Mn4N (Pm-3m): calculated and measured properties

Lattice constant a: calculated: PBEsol 3.685 Å | lab: 3.857 Å (298 K); 3.865 Å (ε, cubic perovskite type)
Net moment: calculated: PBEsol 0.312 μB/atom; r2SCAN+rVV10 2.782 μB/atom; r2SCAN+SOC 2.185 μB/atom; MS1 1.986 μB/atom; vdW-DF-C09 0.295 μB/atom; r2SCAN 2.802 μB/atom; HSE06 2.661 μB/atom; LDA 0.329 μB/atom; mTASK 2.541 μB/atom; AM05 0.285 μB/atom; MS-PBEl 2.688 μB/atom | lab: 0.24 μB (saturation moment per atom, 0 K, magnetization); 0.192 μB (saturation moment per atom, 0 K); 0.228 μB (saturation moment per atom, ε, 77 K, magnetic measurement)
Formation energy: calculated: vdW-DF-C09 -0.359 eV/atom; SevenNet-l3i5 (machine-learned potential) -0.177 eV/atom; SevenNet-0 (machine-learned potential) -0.146 eV/atom | lab: -30.5 kcal/mol, or -0.265 eV/atom (formation enthalpy, ε, 298 K)